Simulation summary

Q: What does PBE+U give for Ag₂NiP₂O₇ (C2/c)?
A: The formation energy per atom is -1.90 eV per atom.

Task: estimate the PET-OMat-S (machine-learned potential) result for YLi₂B₂C (I4/mmm).
Answer: formation energy per atom -0.21 eV per atom

Q: What does PBE give for cobalt vanadium arsenide (CoVAs₂) (Pmn2₁) (remark: doubtful: it includes the strain energy of another functional's geometry)?
A: The formation energy per atom is -0.30 eV per atom.

Q: What does MACE-MPA-0 (machine-learned potential) give for NiCu₄ intermetallic (R3̄m)?
A: The formation energy per atom is 0.00 eV per atom.

Task: estimate the PET-MAD-S 1.6 (machine-learned potential) result for Nb2Ta2CN3 (Cmmm).
Answer: formation energy per atom -1.07 eV per atom

Task: estimate the PBE+D3(BJ) result for tungsten hafnium sulfide (W₂HfS₆) (P3m1).
Answer: formation energy per atom -1.06 eV per atom

Q: What does revTPSS give for TaW₄Ti₃ intermetallic (Cmmm)?
A: The formation energy per atom is 0.01 eV per atom.

Q: What does r2SCAN give for ordered Ga₀.₁₂₅Al₀.₈₇₅ (P4/mmm)?
A: The formation energy per atom is 0.02 eV per atom.

Task: estimate the PET-MAD-S 1.6 (machine-learned potential) result for tin niobium telluride (SnNbTe₄) (P6̄m2) (remark: doubtful: it includes the strain energy of another functional's geometry).
Answer: formation energy per atom -0.17 eV per atom

Q: What does LDA give for Na2Ba6BiAsO12 (R-3)?
A: The formation energy per atom is -2.48 eV per atom.

Q: What does BLYP give for zirconium niobium silicide (ZrNbSi₂) (P2₁/m) (remark: doubtful: it includes the strain energy of another functional's geometry)?
A: The formation energy per atom is -0.45 eV per atom.

Task: estimate the PBEsol result for lead titanium manganese oxide (Pb₂TiMnO₆) (P4/mmm) (remark: doubtful: it includes the strain energy of another functional's geometry).
Answer: formation energy per atom -1.92 eV per atom

Q: What does PBEsol give for HgMnSSe (Cm)?
A: The formation energy per atom is -0.26 eV per atom.

Task: estimate the LDA result for TiVO4 (Pmn21) (remark: doubtful: it includes the strain energy of another functional's geometry).
Answer: formation energy per atom -3.05 eV per atom

Q: What does PBE+D3(BJ) give for Al₄TeSeS₂ (P3m1)?
A: The formation energy per atom is -0.64 eV per atom.

Task: estimate the SCAN result for potassium lutetium zirconium oxide (KLuZr₂O₆) (Pmm2).
Answer: formation energy per atom -3.45 eV per atom